DFT results

- Ge-doped anatase TiO2 (I41/amd) with 1.56% of the Ti sites substituted (4.6×10²⁰ cm⁻³), neutral dopants arranged periodically, fixed undoped r2SCAN cell, without spin-orbit interaction: r2SCAN (remark: not checked against measurements) zone-folding-corrected conduction-band group velocity relative to the undoped band's, at the Fermi level that one electron per dopant would give 0.98, spectral weight retained by the unfolded CB at the energy that one electron per dopant would fill it to 97 %, proportion of conduction-band wavefunction weight on Ge sites at EF assuming one electron per dopant 0.0 %, CB weight on replaced host atom (undoped, at EF for n = N_dopant) 1.5 %
- GaAlAs2 (P-4m2) with Se on 6.25% of the As sites (1.4×10²¹ cm⁻³), ordered alloy, periodic array of neutral dopants, at the undoped r2SCAN lattice, no spin-orbit coupling: HSE06 on r²SCAN geometries (remark: not checked against measurements) relative band velocity at EF (doped/undoped, with the dopant-array band-folding correction) 0.98, spectral weight retained by the unfolded band at EF 95 %, fraction of the band's weight on selenium at the Fermi surface 4.4 %, projection of the pristine host band onto the atom the dopant replaces, at the Fermi surface 2.5 %
- GaAs (F-43m) with Hg on 3.12% of the Ga sites (6.9×10²⁰ cm⁻³), periodic array of neutral dopants, at the undoped r2SCAN lattice, no spin-orbit coupling: LAK on r²SCAN geometries (remark: not checked against measurements) relative band velocity at EF (doped/undoped, with the dopant-array band-folding correction) 0.98, spectral weight retained by the unfolded band at EF 74 %, fraction of the band's weight on mercury at the Fermi surface 7.1 %, projection of the pristine host band onto the atom the dopant replaces, at the Fermi surface 0.9 %
- β-Ga2O3 (C2/m) with Bi on 1.67% of the Ga sites (6.3×10²⁰ cm⁻³), periodic array of neutral dopants, site beside 6 O, at the undoped r2SCAN lattice, no spin-orbit coupling: LAK on r²SCAN geometries (remark: not checked against measurements) zone-folding-corrected conduction-band group velocity relative to the undoped band's, at the Fermi level that one electron per dopant would give 0.97, spectral weight retained by the unfolded CB at the energy that one electron per dopant would fill it to 92 %, proportion of conduction-band wavefunction weight on Bi sites at EF assuming one electron per dopant 0.9 %, CB weight on replaced host atom (undoped, at EF for n = N_dopant) 0.9 %
- InGaZnO4 (space group R3m) doped with 1.4×10²¹ cm⁻³ B on 11.1% of the Zn sites, ordered uncharged dopants of point symmetry m, crystal with separate gallium and zinc layers, r2SCAN-optimized lattice of the undoped material, spin-orbit effects ignored: LAK on r²SCAN geometries (remark: not checked against measurements; another form is close in energy, and other methods may prefer it) relative band velocity at EF (doped/undoped, with the dopant-array band-folding correction) 0.98, spectral weight retained by the unfolded band at EF 94 %, fraction of the band's weight on boron at the Fermi surface 0.4 %, projection of the pristine host band onto the atom the dopant replaces, at the Fermi surface 0.9 %
- F-43m InP containing 3.1×10²⁰ cm⁻³ of Sb_P defects (1.56% of P sites), periodic impurity array (q = 0), undoped r2SCAN+rVV10 latt. params., w/o SOC: TASK on r²SCAN geometries (remark: not checked against measurements) zone-folding-corrected conduction-band group velocity relative to the undoped band's, at the Fermi level that one electron per dopant would give 1, spectral weight retained by the unfolded CB at the energy that one electron per dopant would fill it to 98 %, proportion of conduction-band wavefunction weight on Sb sites at EF assuming one electron per dopant 0.4 %, CB weight on replaced host atom (undoped, at EF for n = N_dopant) 0.7 %
- F-43m AlAs containing 3.4×10²⁰ cm⁻³ of Mg_Al defects (1.56% of Al sites), neutral dopants arranged periodically, fixed undoped r2SCAN cell, without spin-orbit interaction: r2SCAN (remark: not checked against measurements) relative band velocity at EF (doped/undoped, with the dopant-array band-folding correction) 0.91, spectral weight retained by the unfolded band at EF 84 %, fraction of the band's weight on magnesium at the Fermi surface 0.8 %, projection of the pristine host band onto the atom the dopant replaces, at the Fermi surface 0.3 %
- silicon-doped InAlP2 (P-4m2) containing 3.4×10²⁰ cm⁻³ of substitutional Si_In (3.12% of that sublattice), long-range-ordered alloy, regularly spaced neutral dopants, constrained to the pristine r2SCAN cell, no SO coupling: r2SCAN (remark: not checked against measurements) relative band velocity at EF (doped/undoped, with the dopant-array band-folding correction) 0.96, spectral weight retained by the unfolded band at EF 79 %, fraction of the band's weight on silicon at the Fermi surface 6.8 %, projection of the pristine host band onto the atom the dopant replaces, at the Fermi surface 1.4 %
- cubic SrTiO3 (Pm-3m) containing 6.2×10²⁰ cm⁻³ substitutional Nb on Ti sites (3.7% site fraction), neutral dopants arranged periodically, fixed undoped r2SCAN cell, without spin-orbit interaction: LAK on r²SCAN geometries (remark: not checked against measurements; forms that distort the whole host were lower) relative band velocity at EF (doped/undoped, with the dopant-array band-folding correction) 1.02, spectral weight retained by the unfolded band at EF 94 %, fraction of the band's weight on niobium at the Fermi surface 4.2 %, projection of the pristine host band onto the atom the dopant replaces, at the Fermi surface 3.6 %
- F-43m GaSb containing 5.5×10²⁰ cm⁻³ of Ge_Sb defects (3.12% of Sb sites), periodic impurity array (q = 0), undoped r2SCAN+rVV10 latt. params., w/o SOC: r2SCAN (remark: not checked against measurements) relative band velocity at EF (doped/undoped, with the dopant-array band-folding correction) 1, spectral weight retained by the unfolded band at EF 99 %, fraction of the band's weight on germanium at the Fermi surface 2.3 %, projection of the pristine host band onto the atom the dopant replaces, at the Fermi surface 2.4 %
- F-43m GaAs containing 3.4×10²⁰ cm⁻³ of Y_Ga defects (1.56% of Ga sites), neutral dopants arranged periodically, fixed undoped r2SCAN cell, without spin-orbit interaction: LAK on r²SCAN geometries (remark: not checked against measurements) zone-folding-corrected conduction-band group velocity relative to the undoped band's, at the Fermi level that one electron per dopant would give 0.98, spectral weight retained by the unfolded CB at the energy that one electron per dopant would fill it to 94 %, proportion of conduction-band wavefunction weight on Y sites at EF assuming one electron per dopant 1.3 %, CB weight on replaced host atom (undoped, at EF for n = N_dopant) 0.9 %
- HfS2 (P-3m1) with Nb on 2.08% of the Hf sites (3.1×10²⁰ cm⁻³), bulk layered crystal, periodic array of neutral dopants, at the undoped r2SCAN+rVV10 lattice, site symmetry 2/m, no spin-orbit coupling: r²SCAN on r²SCAN+rVV10 geometries (remark: not checked against measurements; another form is close in energy, and other methods may prefer it) zone-folding-corrected conduction-band group velocity relative to the undoped band's, at the Fermi level that one electron per dopant would give 0.99, spectral weight retained by the unfolded CB at the energy that one electron per dopant would fill it to 89 %, proportion of conduction-band wavefunction weight on Nb sites at EF assuming one electron per dopant 3.4 %, CB weight on replaced host atom (undoped, at EF for n = N_dopant) 1.7 %